Simulation summary

crystal & symmetry & method & theoretical difference between the lowest direct and fundamental band gaps (E$_{dir}$ − E$_g$) in DD-RSH-CAM [eV] \\
\hline
AlP & P6cc & DD-RSH-CAM & 0.15 \\